We ran r²SCAN on a Zn atom (bonded to 4 O; 3.91 Å from the defect) at an O vacancy (charge 0; the missing O was bonded to 2 Ga and 1 Zn; nearest metals Zn at 1.6 Å, Ga at 1.7 Å, Ga at 2.4 Å, Ga at 3.1 Å and Ga at 3.2 Å) in amorphous gallium zinc oxide with an atomic Ga:Zn ratio of 2:1 (remark: such values missed their lab check; a learned potential made the glass) and found that its ⁶⁷Zn quadrupole coupling constant (C_Q) is -23.9 MHz and its asymmetry parameter η of the electric field gradient tensor is 0.14. When a Zn atom (bonded to 4 O at 1.93 to 2.01 Å) in amorphous In-Zn oxide (In:Zn = 2:1) (defect-free, quenched sample 5) is calculated with r²SCAN (remark: such values missed their lab check; a learned potential made the glass; the sign means little, as η is near 1), the ⁶⁷Zn quadrupole coupling constant (C_Q) is -13.6 MHz and the asymmetry parameter η of the electric field gradient tensor is 0.94.